Computed values

Compound & Space group & Functional & Remark & Result & observed \\
\hline
indium sulfide bromide & #14 & r2SCAN & - & formation energy with respect to competing phases -2 meV/atom & - \\
K2OsNbO6 & P63mc & r2SCAN & - & magnetic moment 0.00 μ_B/atom & - \\
Ba$_4$Fe$_3$O$_9$ & #8 & r2SCAN & - & D$_{calc}$ 5.80 g/cc; E$_{coh}$ 5.29 eV atom⁻¹ & - \\
rock-salt lanthanum monosulfide & #225 & PBE & - & D$_{calc}$ 5.58 g/cc; formation energy with respect to competing phases -270 meV/atom; E$_{coh}$ 5.82 eV atom⁻¹; DOS(E$_F$) 0.63 per eV per atom & density = 5660 kg/m³, cohesive energy = 6.0961 eV per atom \\
rhombohedral TaCrFe4Ge2 & R-3m, rhombohedral & PBE & - & average volume per atom 12.3 A^3/atom & - \\
LiHf$_2$Al$_3$ & #166 & r2SCAN & - & magnetic moment 0.00 μ_B/atom & - \\
SrCa$_2$H$_4$Te & #123 & HSE06 & - & calculated E$_g$ (direct) 2.25 eV & - \\
Pt$_3$S$_2$Cl$_2$ & #71 & HSE06 & - & calculated E$_g$ (direct) 2.22 eV & - \\
rubidium tin bromide & #63 & r2SCAN+rVV10 & the crystal is unstable & reaction energy for loss of bromine as a solid 1.28 eV atom⁻¹ & - \\
gallium selenide & #12 & HSE06+D3 & - & calculated VBM–CBM gap 1.72 eV & GaSe (layered): band gap = 2.05 eV \\
BiCuCl$_4$ & #88 & r2SCAN & - & magnetic moment 0.00 μ_B/atom & - \\
cotunnite-type zirconia & #62 & r2SCANh & - & calculated VBM–CBM gap 4.30 eV & ZrO2 (phase not stated): band gap = 5.8 eV (gate oxide) \\